When CaZn2Ga4 (space group I4/mmm) is calculated with rVV10, the density of states within about 0.2 eV of the Fermi level is 0.295 states/eV per atom.
When TiNb2Mn3 (space group P4/mmm) is calculated with DFT-PBEsol, the lowest optical phonon at the zone centre (negative if imaginary) is 98.57 cm⁻¹.